Sc<sub>6</sub>FePd<sub>2</sub> (P-62m, hexagonal), compare: mixture; LDA; LDA equilibrium volume: 18.42 A^3/atom; E<sub>f</sub> (LDA): -0.453 eV/atom; largest atomic magnetic moment in the local density approximation: 0.00 μ_B
Pb2UO5 (C2/c); HSE06+D3; theoretical band gap with SOC: 2.90 eV; energy above the lowest-energy combination of other phases: 18 meV atom⁻¹
Al2TeO6 (P42/mnm); HSE06; ΔE<sub>f</sub>: -2.22 eV/atom
BaBeHF<sub>3</sub> (Pnma, orthorhombic); HSE06; theoretical VBM–CBM gap: 7.39 eV
K<sub>4</sub>Au<sub>2</sub>Se (I4/mmm, tetragonal); r2SCAN+rVV10; ρ: 4.58 g/cm³; energy above the lowest-energy combination of other phases: 43 meV atom⁻¹; cohesive energy (E<sub>coh</sub>): 2.66 eV/atom
Fe<sub>3</sub>ZnC (R-3m, rhombohedral), (02-21) facet; r2SCAN; E<sub>vac</sub> − E<sub>F</sub>: 5.07 eV
scheelite-type lutetium orthovanadate, ion: Lu, by: vacancy, directions: 3; a search for hops corrected in HSE06 (with a learned potential, which alone relaxed some or all structures); activation energy for lutetium migration in all three dimensions by the vacancy mechanism, calculated with HSE06: 2.91 eV
NaSr<sub>15</sub>Ir<sub>8</sub>Ta<sub>8</sub>O<sub>48</sub> (P1, triclinic); r2SCAN; ΔE<sub>f</sub>: -2.64 eV/atom
Y<sub>5</sub>AlSi<sub>6</sub>O<sub>21</sub> (C2, monoclinic); PBE0; volume per atom: 12.3 A^3/atom
Na<sub>8</sub>Bi<sub>7</sub>SbO<sub>24</sub> (R3, rhombohedral); HSE06; volume per atom: 14.2 A^3/atom
HgCdBe<sub>2</sub>Te<sub>4</sub> (I-4, tetragonal); r2SCAN+rVV10; volume per atom: 27.7 A^3/atom
Sr<sub>6</sub>Hf<sub>4</sub>Ti<sub>5</sub>O<sub>24</sub> (Cm, monoclinic); r2SCAN; theoretical VBM–CBM gap: 2.49 eV
Dy2Mo3O12 (P-421m); r2SCAN (remark: 4f levels left out); theoretical VBM–CBM gap: 3.97 eV
Y3PdSn3 (C2/m); r2SCAN; ΔE<sub>f</sub>: -0.90 eV/atom
Ba3Al4O9 (P6322), Be on Al's site; the study of a defect (r2SCAN, against HSE06's band edges, with one trapped carrier's self-interaction removed); formation energy of the defect with the Fermi level at mid-gap, under growth conditions that favour it: 0.38 eV
Ca<sub>2</sub>LaRu<sub>2</sub>O<sub>7</sub> (Cmc2<sub>1</sub>, orthorhombic), (100) facet; r2SCAN+rVV10; surface formation energy: 1.10 J m⁻²
CaAl<sub>2</sub>Te<sub>4</sub> (I422, tetragonal); HSE06 with spin-orbit coupling where it matters, at 300 K; HSE06 hole DOS mass: 1.00 m_0
Na<sub>2</sub>Y<sub>14</sub>IrO<sub>14</sub>I<sub>19</sub> (P-1, triclinic); r2SCAN; ΔE<sub>f</sub>: -2.60 eV/atom
Y2CdGa3Ge (P-3m1), (0001) surface; r2SCAN; surface formation energy: 0.70 J m⁻²
SrCaTiO<sub>4</sub> (Pbcm, orthorhombic); HSE06; volume per atom: 12.9 A^3/atom
Ag<sub>2</sub>CdSiTeSe<sub>3</sub> (Cm, monoclinic); r2SCAN+rVV10; elastic shear modulus: 13 GPa; Young's modulus of elasticity: 37 GPa
Zr11O6 (P31m); r2SCAN; volume per atom: 15.9 A^3/atom
Ba<sub>2</sub>Zr<sub>2</sub>TiO<sub>8</sub> (Cm, monoclinic), (010) facet; r2SCAN; VBM depth below vacuum: 5.02 eV
PrNiAs2 (P21/m); r2SCAN; ΔE<sub>f</sub>: -0.97 eV/atom